| Compound | Space group | Case | Functional | Remark | Result |
|---|---|---|---|---|---|
| monoclinic wolframite scandium orthoniobate | - | Zn_Nb, 1 in 4 | mBJ | - | total spin magnetic moment of the cell 3 μ_B; max. atomic spin moment ms 0.803 μ_B |
| rhombohedral Mg₅Zn₃O₈ | #166 | Cu_Mg (site 2 of 3), 6.67% Cu | r²SCAN | - | total spin magnetic moment of the cell 1 μ_B; max. atomic spin moment ms 0.687 μ_B |
| moganite (silicon dioxide) | #15 | Br_O (site 1 of 3), 1 in 24 | GGA-PBEsol | doubtful: the cell isn't fully relaxed | total spin magnetic moment of the cell 1 μ_B; max. atomic spin moment ms 0.135 μ_B |
| rhombohedral CaSnN₂ | #166 | Ca_Sn[0], 28-atom cell | r²SCAN | - | total spin magnetic moment of the cell 1.925 μ_B; max. atomic spin moment ms 0.165 μ_B |
| monoclinic Mg₅VO₆ | #12 | v_Mg[0] (site 1 of 3), 36-atom cell | r²SCAN | - | total spin magnetic moment of the cell 7 μ_B; max. atomic spin moment ms 2.008 μ_B |
| RbYTl2Cl6 | R3 | neutral Tl vacancy (site 2 of 2), 30-atom cell | GGA-PBEsol | doubtful: the moment doesn't fit the electron count, so bands are partly filled on this k-mesh | total spin magnetic moment of the cell 0.552 μ_B; max. atomic spin moment ms 0.104 μ_B |
| α-molybdic oxide | - | As_Mo, 12.5% As | r2SCAN+rVV10 | - | total spin magnetic moment of the cell 1 μ_B; max. atomic spin moment ms 0.736 μ_B |
| monoclinic zinc tungsten oxide | #13 | Fe_Zn, 1 in 4 | LDA | - | total spin magnetic moment of the cell 4 μ_B; max. atomic spin moment ms 3.505 μ_B |
| filled skutterudite ThFe₄P₁₂ | - | V_P[0], 34-atom cell | r²SCAN | - | total spin magnetic moment of the cell 1 μ_B; max. atomic spin moment ms 0.302 μ_B |
| monoclinic ScAl₄N₅ | #8 | Si_N (site 4 of 5), 1 in 15 | AM05 | - | total spin magnetic moment of the cell 0.998 μ_B; max. atomic spin moment ms 0.205 μ_B |
| wurtz-stannite Cu₂HgSiS₄ | - | Mo_Si, 1 in 4 | r²SCAN | - | total spin magnetic moment of the cell 2 μ_B |
| rhombohedral Sc₃GaO₆ | #148 | Cd_Sc, 1 in 12 | TM | - | total spin magnetic moment of the cell 1 μ_B; max. atomic spin moment ms 0.222 μ_B |
| HfSnS₄ | - | P_S (next to 1 Hf and 2 Sn) in a sheet, 6.25% P | TASK | - | total spin magnetic moment of the cell 1 μ_B; max. atomic spin moment ms 0.387 μ_B |
| rhombohedral aluminium carbide | #166 | vanadium atom occupying an Al lattice site (4-fold site), 1 in 36 | TM | - | total spin magnetic moment of the cell 2 μ_B; max. atomic spin moment ms 1.438 μ_B |
| Pb4S2SeTe | P4mm | Sb substituting for Te, 1 in 4 | GGA-PBEsol | doubtful | total spin magnetic moment of the cell 0.482 μ_B; max. atomic spin moment ms 0.057 μ_B |
| Cd6SeTe5 | R3 | Cu substituting for Cd (site 4 of 4), 1 in 12 | LDA | doubtful | total spin magnetic moment of the cell 0.002 μ_B; max. atomic spin moment ms 0.000 μ_B |